DFT results

With HSE06 hybrid DFT, we obtain for a (11-20)-oriented surface of Bi2 Ni1 Pt1 in P-3m1, no. 164 (8.5 Å thick) (remark: doubtful: it includes the strain energy of another functional's geometry) a surface formation energy of 0.73 J/m².
Calculations on a (001)-oriented surface of V1 W1 in Fd-3m, no. 227 (12.2 Å thick) with DFT (PBEsol) yield a surface formation energy of 3.79 J/m².
With AM05, we obtain for the (010) surface of ScIn2GaN4 in C2/m (8.0 Å film) (remark: doubtful: it includes the strain energy of another functional's geometry) a surface formation energy of 1.99 J/m².
Calculations on a (11-20)-oriented surface of C2 Ga1 S1 Ti4 in P-6m2, no. 187 (6.2 Å thick) with r2SCAN+D3(BJ)-ATM yield a surface formation energy of 2.62 J/m².